Calculated properties

compound & space group & system & method & remark & result \\
\hline
polar orthorhombic (Pca21) HfO2 with Al on 6.25% of the cation sites and H on 3.12% of the anion sites & - & stress-free, one quasi-random Hf30Al2O62H2 cell & r2SCAN+rVV10 & not checked against measurements & Hill bulk modulus 213 GPa; Hill shear modulus 111 GPa \\
amorphous HfO2 capacitor with TaN(001) electrodes and 4.8 excess O atoms per nm² & - & N on O's site (2.1 Å into the amorphous HfO2 from the electrode's outer plane; nearest its centre are N at 0.0 Å, Ta at 1.8 Å and Hf at 2.1 Å) in a stack & PBEsol on r2SCAN geometries & atoms' shifts narrowly missed their lab check; one small model of the interface; the stack has a lower, rebuilt form; includes a wider rearrangement of the stack & initial-state O 1s binding-energy shift caused by the defect (one atom 3.3 Å from the defect's centre) 0.06 eV; initial-state O 1s binding-energy shift caused by the defect (one atom 3.4 Å from the defect's centre) -0.08 eV; initial-state Ta 4f binding-energy shift caused by the defect (one atom 3.5 Å from the defect's centre) 0.10 eV; initial-state O 1s binding-energy shift caused by the defect (one atom 3.6 Å from the defect's centre) -0.13 eV \\
ordered In0.25Al0.75As & P-43m & C_As center, an ordered alloy & r2SCAN with HSE06 band edges & this method missed its lab check & highest stable charge 0.00 e; lowest stable charge -1 e \\
polar o-HfO2 with 6.25% of the cations replaced by Tm and 1.56% of the O sites left vacant as compensation & - & stress-free, one quasi-random Hf30Tm2O63 cell, uniform polarization reversal with oxygen crossing the cation planes, through Pbcm & LDA & the same calculation in r2SCAN+rVV10 missed its lab check; real films switch at far lower fields & intrinsic coercive field from the path's steepest slope (forward) 19.8 MV/cm; intrinsic coercive field from the path's steepest slope (backward) 18.7 MV/cm \\
interstitial O atom in the vicinity of the a-HfO2/a-InGaZnO4 interface & - & 0.7 Å into the amorphous InGaZnO4 from interface 1, bonded to 1 In + 1 O at charge +1, bonded to 1 Ga + 1 In + 1 Zn at charge -2 & HSE06 & one site in one model; the glass itself may hold the carrier; includes a wider rearrangement of the stack; the defect moves or rebonds away from this site; not converged with the cell's size; its depth differs with its charge; this method missed its lab check; includes rebonding & mass-weighted displacement ΔQ between the charge states (0/-2) 25.5 amu^½ Å \\
gas-phase reaction BBr3 + (CH3)2NNH2 → BBr2NHN(CH3)2 + HBr & - & - & transition-state theory with Eckart tunneling on PBE0-D3(BJ)//ωB97X-D3(BJ) & the same calculation in ωB97M-V missed its lab check on rates; overstated, as the saddle lies below the reactants & log10 of the rate constant in cm³ molecule⁻¹ s⁻¹ (100 °C, high-pressure limit) -12.9; log10 of the rate constant in cm³ molecule⁻¹ s⁻¹ (200 °C, high-pressure limit) -13.4; log10 of the rate constant in cm³ molecule⁻¹ s⁻¹ (300 °C, high-pressure limit) -13.8; log10 of the rate constant in cm³ molecule⁻¹ s⁻¹ (400 °C, high-pressure limit) -14.0 \\
rutile SnO2 & P4_2/mnm & nearest-neighbor Nb_Sn–Zn_Sn pair, charge 0, spin 1/2, about Cs symmetry, nucleus: Sn with 6 O at 2.00 to 2.17 Å, 2.17 Å from the atom with the most spin & HSE06 & the isotropic part lacks core polarization & principal ¹¹⁹Sn hyperfine value (smallest in size) 107 MHz; principal ¹¹⁹Sn hyperfine value (middle in size) 113 MHz; principal ¹¹⁹Sn hyperfine value (largest in size) 128 MHz \\
(10-10) face of GaN with all outermost Ga singly NH2-terminated and all outermost N singly H-terminated & - & reaction N-GaMe2* + N2H4 → N-GaMe(NHNH2)* + CH4 (co-reactant's ligand exchange; following N-H* + GaMe3 → N-GaMe2* + CH4; the grafted Ga is bonded to one N and one NH2 of the surface), 0.99 nm² cell & r2SCAN+rVV10 & - & change in the cell's outward dipole (after the step, with any gaseous product gone, from the surface before the step) 0.00 e Å \\
amorphous In2O3 & - & O atom (bonded to 4 In; 2.78 Å from the defect) at an O vacancy holding one H (charge +1; as H on metal; the missing O was bonded to 4 In; nearest metals In at 2.3 Å, In at 2.4 Å, In at 2.5 Å, In at 2.5 Å and In at 3.0 Å) & LAK on r2SCAN geometries & such values missed their lab check; a learned potential made the glass & quadrupole coupling C_Q of ¹⁷O 2.00 MHz \\
oxidation of the Al–As bond in the AlAs cluster model Al(OH)2(H2O)-AsH2 by H2O2 in aqueous solution & - & 3 further explicit waters, etchant at 1 mol/L, multistep oxidation & LC-ωPBE-D3(BJ)/SMD//B3LYP-D4 & this method missed its lab check; the metal has fewer neighbors than in many solids, so may react far more easily than its film; the metal may hold too few waters; ωB97M-V's barriers on metals are below measured ones & Gibbs energy barrier at 25 °C (largest rise from the reactants or any minimum reached first) 75.3 kJ/mol; log10 of the Eyring rate per bond in s⁻¹ (25 °C, 1 mol/L of etchant) -0.4 \\
diamond cubic Si & Fd-3m & nearest-neighbor Sb_Si–N_i pair, in its lowest form at each charge & DD-r2SCAN & - & relaxation volume (charge +2, Fermi level at the valence band top) 18.7 Å³; relaxation volume (charge +2, Fermi level at the conduction band bottom) 13.3 Å³; slope of the formation energy with tensile biaxial strain in the (001) plane (charge +2, Fermi level at the valence band top, minimum over orientations) -230 meV/%; slope of the formation energy with tensile biaxial strain in the (001) plane (charge +2, Fermi level at the valence band top, maximum over orientations) 20 meV/%; slope of the formation energy with tensile strain under uniaxial stress along [110] (charge +2, Fermi level at the valence band top, minimum over orientations) -117 meV/%; slope of the formation energy with tensile strain under uniaxial stress along [110] (charge +2, Fermi level at the valence band top, maximum over orientations) 79 meV/% \\
gas-phase abstraction Rh(EtCp)(chd) + CH3 → Rh(cyclo[C(CHCH3)CHCHCHCH])(chd) + CH4 & - & chd: 1,3-cyclohexadiene & PBE0-D3(BJ)//ωB97X-D3(BJ) & the same calculation in ωB97M-V missed its lab check on activation energies & activation enthalpy at 298 K (from separated reactants, doublet path) 20.2 kJ/mol \\
RuAl & Pm-3m & vacancy-mediated Rh diffusion, on Ru's site, paired with a vacancy of Ru & r2SCAN & - & Bader charge of Rh (in the lowest state) -2.12 e; magnetic moment of Rh (in the lowest state) 0 μB; relaxation volume (in the lowest state) -1.9 Å³; shortest Rh-Al distance (in the lowest state) 2.59 Å; shortest Rh-Ru distance (in the lowest state) 2.96 Å \\
β-Si3N4 & - & Au_i center, charge +1 & r2SCAN & - & on-site force constant of Au (softest direction) 2.2 eV/Å²; on-site force constant of Au (intermediate direction) 9.7 eV/Å²; on-site force constant of Au (stiffest direction) 9.7 eV/Å² \\
polar o-HfO2 with 6.25% of the cations replaced by Ho and 1.56% of the O sites left vacant as compensation & - & stress-free, one quasi-random Hf30Ho2O63 cell & LDA & not checked against measurements & mean optical permittivity 5.10 \\
amorphous oxide with a metal composition of In:Ga:Zn = 5:1:3 & - & O atom (bonded to 3 In and 1 Zn; 1.86 Å from the defect) at an O vacancy (charge +2; the missing O was bonded to 2 In and 2 Zn; nearest metals In at 2.1 Å, Zn at 2.4 Å, In at 2.6 Å, Zn at 2.8 Å and Zn at 2.8 Å) & LAK on r2SCAN geometries & such values missed their lab check; a learned potential made the glass; includes a lasting rearrangement of the glass & quadrupole coupling C_Q of ¹⁷O 2.58 MHz \\
tetragonal SrTiO3 & - & Re_Ti center, net spin 0 μB at charge +3 and 1 μB at charge +2 & HSE06 + one-dimensional multiphonon theory & the carrier changes its orbital on the way; depends on the cell's size; may include a distortion of the host itself; depends on where the coupling is taken; such values missed their lab check badly, and real capture can be far faster & direct multiphonon capture cross-section at 300 K (hole capture at charge +2) 3.8e-20 cm²; direct multiphonon capture cross-section at 150 K (hole capture at charge +2) 1.4e-20 cm²; direct multiphonon capture cross-section at 450 K (hole capture at charge +2) 1.1e-19 cm²; direct multiphonon capture coefficient at 300 K (hole capture at charge +2) 2.5e-13 cm³/s; activation energy of the capture cross-section near 300 K (hole capture at charge +2) 0.06 eV \\
RuSi & Pm-3m & vacancy-mediated W diffusion, on Ru's site, paired with a vacancy of Ru & PBEsol on r2SCAN geometries & not checked against measurements; activation energies built on it missed their lab check & migration barrier (in all three dimensions) 3.60 eV; top of the highest hop in which the guest moves (above the lowest guest-vacancy pair) 3.60 eV \\
reaction Cu(CF3C(O)CC(CF3)O)(cod)* → Cu(cod)* + CF3C(O)CC(CF3)O* on Cu(111) & - & cod: 1,5-cyclooctadiene & harmonic transition-state theory on optB88-vdW//rev-vdW-DF2 & the same calculation in rev-vdW-DF2 missed its lab check on barriers; a lower minimum than the products' lies just after the saddle; no saddle, as the path falls straight to the products & log10 of the backward rate constant in s⁻¹ (300 °C, per site at unit coverages) 12.5 \\
gas-phase EI fragmentation pathway W(PF3)4 + e⁻ → [W(PF3)3]⁺ + PF3 + 2e⁻ & - & - & ωB97M-V//ωB97X-D3(BJ) & not checked against measurements & thermochemical threshold energy at 0 K 9.74 eV \\
Zn4SeS3 & P-43m & Nb on Zn's site, an ordered alloy & HSE06 & - & zero phonon line (electron capture at charge +2) 2.36 eV; relaxation energy (electron capture at charge +2) 0.35 eV; mean phonon energy (electron capture at charge +2) 35 meV; lower bound on the Huang Rhys factor (electron capture at charge +2) 10.0; classical barrier to nonradiative capture (electron capture at charge +2) 2.88 eV; emission peak if radiative (electron capture at charge +2) 2.01 eV \\
the third transition state in the aqueous cleavage of the Ge-O bond of Ge(OGeH3)2(OH)-OGeH3 (a cluster model of GeO2) by F⁻ & - & 3 further explicit waters, etchant at 1 mol/L, associative path; at this point: Ge-O breaks & B3LYP-D4/C-PCM & - & Ge-O distance (bond to the leaving group) 2.386 Å; magnitude of the imaginary frequency 45 cm-1 \\
Cl on S's site beside Cl on S's site in the same plane in free-standing monolayer 2H-MoS2 & - & - & HSE06 & not checked against measurements & formation energy when neutral (from Cl2 gas and α-S) 2.27 eV \\
amorphous In-Zn oxide (In:Zn = 2:1) & - & O atom (bonded to 4 In; 3.16 Å from the defect) at an O vacancy holding one H (charge +1; as H on metal; the missing O was bonded to 4 In; nearest metals In at 1.9 Å, In at 2.4 Å, In at 2.4 Å, In at 2.8 Å and Zn at 3.5 Å) & r2SCAN & such values missed their lab check; a learned potential made the glass & quadrupole coupling C_Q of ¹⁷O -2.46 MHz; field-gradient asymmetry η 0.86 \\